With LAK on r2SCAN geometries, we obtain for a Ga atom (neighbours O at 1.86, 1.86 and 1.92 Å; nearest metal Ga at 2.76 Å; 2.95 Å from the defect) with the most spin in its sphere at an O vacancy holding one H (charge 0; as H on metal; the missing O was bonded to 3 Ga; nearest metals Ga at 1.9 Å, Ga at 2.0 Å, Ga at 3.0 Å, Ga at 3.0 Å and Ga at 3.0 Å) in amorphous Ga2O3 (remark: not checked against measurements; a learned potential made the glass; the isotropic part lacks core polarization; this form is never the stable one in HSE06) an isotropic component of the ⁶⁹Ga hyperfine coupling tensor of 3628 MHz, a gallium-69 principal hyperfine value of least magnitude of 3547 MHz, a principal ⁶⁹Ga HFCC (middle in magnitude) of 3550 MHz and a ⁶⁹Ga hyperfine tensor eigenvalue of greatest magnitude of 3786 MHz.
Calculations on a Ga atom (neighbours O at 1.81, 1.81 and 1.85 Å; H at 1.71 Å; nearest metal Ga at 3.09 Å; 1.71 Å from the defect) at interstitial H (charge 0; as H on metal; nearest metals Ga at 1.7 Å, Ga at 2.7 Å, In at 2.9 Å, Ga at 3.0 Å and Ga at 3.1 Å) in amorphous In-Ga-Zn oxide (In:Ga:Zn = 1:2:1) with DFT-r2SCAN (remark: a learned potential made the glass; this method's Ga and In couplings were 30 to 70% too small in two measured radicals; the isotropic part lacks core polarization; this form is never the stable one in HSE06) yield an isotropic component of the ⁶⁹Ga hyperfine coupling tensor of -275 MHz, a gallium-69 principal hyperfine value of least magnitude of -196 MHz, a principal ⁶⁹Ga HFCC (middle in magnitude) of -311 MHz and a ⁶⁹Ga hyperfine tensor eigenvalue of greatest magnitude of -319 MHz.
With DFT-r2SCAN, we obtain for a Ga atom (neighbours O at 1.88, 1.90, 1.97, 1.98 and 2.04 Å; nearest metal Ga at 2.89 Å; 2.86 Å from the defect) at interstitial H (charge 0; as H on metal; nearest metals Ga at 2.2 Å, Ga at 2.9 Å, In at 3.1 Å, Ga at 3.3 Å and Ga at 3.3 Å) in amorphous ternary oxide containing indium and gallium in a mole ratio of 1 to 5 (remark: a learned potential made the glass; the structure isn't a minimum in HSE06; this method's Ga and In couplings were 30 to 70% too small in two measured radicals; the isotropic part lacks core polarization; this form is never the stable one in HSE06) an isotropic component of the ⁶⁹Ga hyperfine coupling tensor of -12.2 MHz, a gallium-69 principal hyperfine value of least magnitude of -11.6 MHz, a principal ⁶⁹Ga HFCC (middle in magnitude) of -12.5 MHz and a ⁶⁹Ga hyperfine tensor eigenvalue of greatest magnitude of -12.7 MHz.
Calculations on a Ga atom (neighbours O at 1.79, 1.82 and 1.86 Å; nearest metal Zn at 3.16 Å; 1.85 Å from the defect) with the most spin in its sphere at an O vacancy (charge +1; the missing O was bonded to 1 Ga and 2 Zn; nearest metals Ga at 1.9 Å, Zn at 2.2 Å, Zn at 2.3 Å, Zn at 3.3 Å and Zn at 3.4 Å) in amorphous ternary oxide containing gallium and zinc in a mole ratio of 1 to 2 with DFT-r2SCAN (remark: not checked against measurements; a learned potential made the glass; this method's Ga and In couplings were 30 to 70% too small in two measured radicals; the isotropic part lacks core polarization; this form is never the stable one in HSE06) yield an isotropic component of the ⁶⁹Ga hyperfine coupling tensor of 1394 MHz, a gallium-69 principal hyperfine value of least magnitude of 1332 MHz, a principal ⁶⁹Ga HFCC (middle in magnitude) of 1334 MHz and a ⁶⁹Ga hyperfine tensor eigenvalue of greatest magnitude of 1516 MHz.
Calculations on a Ga atom (neighbours O at 1.79, 1.81 and 1.82 Å; nearest metal In at 2.85 Å; 1.85 Å from the defect) with the most spin in its sphere at an O vacancy (charge +1; the missing O was bonded to 1 In and 2 Ga; nearest metals Ga at 1.8 Å, In at 2.3 Å, Ga at 3.0 Å, Zn at 3.1 Å and Ga at 3.4 Å) in amorphous 1:1:2 indium-gallium-zinc oxide with LAK on r2SCAN geometries (remark: not checked against measurements; a learned potential made the glass; it may ionize in a larger cell; the isotropic part lacks core polarization; this form is never the stable one in HSE06) yield an isotropic component of the ⁶⁹Ga hyperfine coupling tensor of 1116 MHz, a gallium-69 principal hyperfine value of least magnitude of 1063 MHz, a principal ⁶⁹Ga HFCC (middle in magnitude) of 1065 MHz and a ⁶⁹Ga hyperfine tensor eigenvalue of greatest magnitude of 1221 MHz.
Calculations on a Ga atom (neighbours O at 1.92, 1.94 and 1.96 Å; nearest metal Zn at 3.09 Å; 1.81 Å from the defect) with the most spin in its sphere at an O vacancy holding one H (charge 0; as H on metal; the missing O was bonded to 2 Ga and 1 Zn; nearest metals Ga at 1.8 Å, Ga at 2.0 Å, Zn at 2.3 Å, In at 3.4 Å and In at 3.9 Å) in amorphous InGaZnO4 of low density (5.24 g/cm³) with LAK on r2SCAN geometries (remark: not checked against measurements; a learned potential made the glass; it may ionize in a larger cell; the isotropic part lacks core polarization; this form is never the stable one in HSE06) yield an isotropic component of the ⁶⁹Ga hyperfine coupling tensor of 4316 MHz, a gallium-69 principal hyperfine value of least magnitude of 4243 MHz, a principal ⁶⁹Ga HFCC (middle in magnitude) of 4246 MHz and a ⁶⁹Ga hyperfine tensor eigenvalue of greatest magnitude of 4458 MHz.
With HSE06 on r2SCAN geometries, we obtain for a Ga atom (neighbours O at 1.82, 1.84, 1.85 and 1.88 Å; nearest metal In at 3.05 Å; 4.75 Å from the defect) at an O vacancy (charge +1; the missing O was bonded to 2 In and 2 Ga; nearest metals Ga at 1.8 Å, In at 2.5 Å, Ga at 2.6 Å, In at 2.8 Å and Ga at 3.4 Å) in amorphous In-Ga oxide (In:Ga = 2:1) (remark: not checked against measurements; a learned potential made the glass; it may ionize in a larger cell; this method's Ga and In couplings were 30 to 70% too small in two measured radicals; the isotropic part lacks core polarization; this form is never the stable one in HSE06) an isotropic component of the ⁶⁹Ga hyperfine coupling tensor of 105 MHz, a gallium-69 principal hyperfine value of least magnitude of 101 MHz, a principal ⁶⁹Ga HFCC (middle in magnitude) of 102 MHz and a ⁶⁹Ga hyperfine tensor eigenvalue of greatest magnitude of 111 MHz.
With LAK on r2SCAN geometries, we obtain for a Ga atom (neighbours O at 1.83, 1.83, 1.85 and 1.85 Å; nearest metal Ga at 3.04 Å; 4.7 Å from the defect) at an O vacancy holding one H (charge 0; as H on metal; the missing O was bonded to 2 Ga and 1 Zn; nearest metals Ga at 1.6 Å, Ga at 2.0 Å, Zn at 2.2 Å, Ga at 3.3 Å and Ga at 3.5 Å) in amorphous ternary oxide containing gallium and zinc in a mole ratio of 1 to 1 (remark: not checked against measurements; a learned potential made the glass; it may ionize in a larger cell; the isotropic part lacks core polarization; this form is never the stable one in HSE06) an isotropic component of the ⁶⁹Ga hyperfine coupling tensor of 88.0 MHz, a gallium-69 principal hyperfine value of least magnitude of 86.0 MHz, a principal ⁶⁹Ga HFCC (middle in magnitude) of 86.0 MHz and a ⁶⁹Ga hyperfine tensor eigenvalue of greatest magnitude of 93.0 MHz.
Calculations on a Ga atom (neighbours O at 1.83, 1.84 and 1.88 Å; nearest metal Zn at 2.92 Å; 1.84 Å from the defect) with the most spin in its sphere at an O vacancy (charge +1; the missing O was bonded to 1 In, 1 Ga and 2 Zn; nearest metals Ga at 1.8 Å, In at 2.0 Å, Zn at 2.1 Å, Zn at 2.1 Å and Zn at 3.5 Å) in amorphous In-Ga-Zn oxide (In:Ga:Zn = 1:3:6) with LAK on r2SCAN geometries (remark: not checked against measurements; a learned potential made the glass; the isotropic part lacks core polarization; this form is never the stable one in HSE06) yield an isotropic component of the ⁶⁹Ga hyperfine coupling tensor of 1892 MHz, a gallium-69 principal hyperfine value of least magnitude of 1822 MHz, a principal ⁶⁹Ga HFCC (middle in magnitude) of 1824 MHz and a ⁶⁹Ga hyperfine tensor eigenvalue of greatest magnitude of 2029 MHz.
Calculations on a Ga atom (neighbours O at 1.85, 1.86 and 1.88 Å; nearest metal Ga at 2.92 Å; 1.64 Å from the defect) with the most spin in its sphere at an O vacancy (charge +1; the missing O was bonded to 3 Ga; nearest metals Ga at 1.6 Å, Ga at 1.8 Å, Ga at 2.4 Å, Ga at 3.6 Å and Ga at 3.7 Å) in amorphous 1:4:1 indium-gallium-zinc oxide with LAK on r2SCAN geometries (remark: not checked against measurements; a learned potential made the glass; the isotropic part lacks core polarization; this form is never the stable one in HSE06) yield an isotropic component of the ⁶⁹Ga hyperfine coupling tensor of 1341 MHz, a gallium-69 principal hyperfine value of least magnitude of 1278 MHz, a principal ⁶⁹Ga HFCC (middle in magnitude) of 1281 MHz and a ⁶⁹Ga hyperfine tensor eigenvalue of greatest magnitude of 1464 MHz.
Calculations on a Ga atom (neighbours O at 1.85, 1.85, 1.93 and 1.96 Å; nearest metal In at 3.05 Å; 1.97 Å from the defect) at an O vacancy holding one H (charge 0; as H on metal; the missing O was bonded to 1 In and 2 Ga; nearest metals In at 1.6 Å, Ga at 2.0 Å, Ga at 2.7 Å, Ga at 3.5 Å and In at 3.7 Å) in amorphous ternary oxide containing indium and gallium in a mole ratio of 1 to 1 with DFT-r2SCAN (remark: not checked against measurements; a learned potential made the glass; this method's Ga and In couplings were 30 to 70% too small in two measured radicals; the isotropic part lacks core polarization; this form is never the stable one in HSE06) yield an isotropic component of the ⁶⁹Ga hyperfine coupling tensor of 109 MHz, a gallium-69 principal hyperfine value of least magnitude of 89.0 MHz, a principal ⁶⁹Ga HFCC (middle in magnitude) of 93.0 MHz and a ⁶⁹Ga hyperfine tensor eigenvalue of greatest magnitude of 144 MHz.
Calculations on a Ga atom (neighbours O at 1.80, 1.90, 1.96 and 2.24 Å; nearest metal Ga at 2.68 Å; 1.64 Å from the defect) with the most spin in its sphere at an O vacancy (charge +1; the missing O was bonded to 3 Ga; nearest metals Ga at 1.6 Å, Ga at 1.9 Å, Ga at 2.2 Å, In at 3.2 Å and Ga at 3.7 Å) in amorphous ternary oxide containing indium and gallium in a mole ratio of 1 to 2 with DFT-r2SCAN (remark: not checked against measurements; a learned potential made the glass; this method's Ga and In couplings were 30 to 70% too small in two measured radicals; the isotropic part lacks core polarization; this form is never the stable one in HSE06) yield an isotropic component of the ⁶⁹Ga hyperfine coupling tensor of 1480 MHz, a gallium-69 principal hyperfine value of least magnitude of 1422 MHz, a principal ⁶⁹Ga HFCC (middle in magnitude) of 1423 MHz and a ⁶⁹Ga hyperfine tensor eigenvalue of greatest magnitude of 1594 MHz.
Calculations on a Ga atom (neighbours O at 1.82, 1.86 and 1.94 Å; nearest metal Zn at 2.96 Å; 1.9 Å from the defect) with the most spin in its sphere at an O vacancy (charge +1; the missing O was bonded to 2 Ga and 1 Zn; nearest metals Ga at 1.9 Å, Zn at 2.0 Å, Ga at 2.2 Å, Ga at 3.2 Å and Ga at 3.5 Å) in amorphous ternary oxide containing gallium and zinc in a mole ratio of 2 to 1 with HSE06 on r2SCAN geometries (remark: not checked against measurements; a learned potential made the glass; this method's Ga and In couplings were 30 to 70% too small in two measured radicals; the isotropic part lacks core polarization; this form is never the stable one in HSE06) yield an isotropic component of the ⁶⁹Ga hyperfine coupling tensor of 2806 MHz, a gallium-69 principal hyperfine value of least magnitude of 2725 MHz, a principal ⁶⁹Ga HFCC (middle in magnitude) of 2727 MHz and a ⁶⁹Ga hyperfine tensor eigenvalue of greatest magnitude of 2966 MHz.
Calculations on a Ga atom (neighbours O at 1.81, 1.82, 1.83 and 1.92 Å; nearest metal Ga at 2.87 Å; 3.07 Å from the defect) at an O vacancy (charge +1; the missing O was bonded to 2 Ga and 1 Zn; nearest metals Ga at 1.9 Å, Ga at 1.9 Å, Zn at 2.6 Å, Ga at 3.1 Å and Ga at 3.3 Å) in amorphous Ga-Zn oxide (Ga:Zn = 5:1) with LAK on r2SCAN geometries (remark: not checked against measurements; a learned potential made the glass; the isotropic part lacks core polarization; this form is never the stable one in HSE06) yield an isotropic component of the ⁶⁹Ga hyperfine coupling tensor of -35.5 MHz, a gallium-69 principal hyperfine value of least magnitude of -34.5 MHz, a principal ⁶⁹Ga HFCC (middle in magnitude) of -35.2 MHz and a ⁶⁹Ga hyperfine tensor eigenvalue of greatest magnitude of -36.7 MHz.
With LAK on r2SCAN geometries, we obtain for a Ga atom (neighbours O at 1.80, 1.86 and 1.87 Å; nearest metal Zn at 3.00 Å; 2.33 Å from the defect) with the most spin in its sphere at an O vacancy holding one H (charge 0; as H on metal; the missing O was bonded to 2 In, 1 Ga and 1 Zn; nearest metals Zn at 2.0 Å, In at 2.3 Å, In at 2.3 Å, Ga at 2.3 Å and Ga at 3.3 Å) in amorphous In-Ga-Zn oxide (In:Ga:Zn = 4:1:1) (remark: not checked against measurements; a learned potential made the glass; it may ionize in a larger cell; the isotropic part lacks core polarization; this form is never the stable one in HSE06) an isotropic component of the ⁶⁹Ga hyperfine coupling tensor of 1034 MHz, a gallium-69 principal hyperfine value of least magnitude of 982 MHz, a principal ⁶⁹Ga HFCC (middle in magnitude) of 985 MHz and a ⁶⁹Ga hyperfine tensor eigenvalue of greatest magnitude of 1135 MHz.
Calculations on a Ga atom (neighbours O at 1.83, 1.84, 1.85 and 1.89 Å; nearest metal Ga at 3.12 Å; 6.7 Å from the defect) at an O vacancy holding one H (charge 0; as H on metal; the missing O was bonded to 1 In, 1 Ga and 2 Zn; nearest metals Ga at 1.6 Å, Zn at 1.9 Å, In at 2.6 Å, Zn at 2.6 Å and Zn at 3.6 Å) in amorphous 1:3:2 indium-gallium-zinc oxide with HSE06 on r2SCAN geometries (remark: not checked against measurements; a learned potential made the glass; it may ionize in a larger cell; this method's Ga and In couplings were 30 to 70% too small in two measured radicals; the isotropic part lacks core polarization; this form is never the stable one in HSE06) yield an isotropic component of the ⁶⁹Ga hyperfine coupling tensor of 47.7 MHz, a gallium-69 principal hyperfine value of least magnitude of 46.3 MHz, a principal ⁶⁹Ga HFCC (middle in magnitude) of 46.5 MHz and a ⁶⁹Ga hyperfine tensor eigenvalue of greatest magnitude of 50.3 MHz.